Simulation summary

crystal	symmetry	case	theory	remark	result
Nb₄SnC₂S	No. 187	neutral antisite carbon on the sulfur sublattice, relative to the pure elements, supercell of 32 atoms	DFT-HSE06	doubtful: it includes the strain energy of another functional's geometry	defect formation enthalpy ΔHf 2.10 eV
Hf₄CoZn	No. 123	-	DFT (LDA)	-	magnetization M 0.03 μB/atom
Ba3SrPt3	R-3	neutral Sr interstitial, 28-atom cell, from the pure elements	vdW-DF3-opt1	doubtful: it includes the strain energy of another functional's geometry	defect formation enthalpy ΔHf -1.30 eV
AuAg₄(110)	No. 87	4.5-Å-thick slab	WC	-	DOS near EF (about ±0.2 eV) 0.244 states/eV per atom